Simulation summary

Mg₂ZnSb₂ (P3m1); r2SCAN shifted to the HSE06 gap; refractive index extrapolated to infinite wavelength: 3.75; electronic contribution to the dielectric constant: 14.1; refractive index at 589 nm: 4.74; optical anisotropy Δn in the long-wavelength limit: 0.166; birefringence value (Δn) at λ = 589 nm: 0.421; threshold energy for direct absorption of 1 per micrometer: 1.39 eV
Sn₂IF₃ (Cmcm); DFT (r2SCAN); B_0: 19 GPa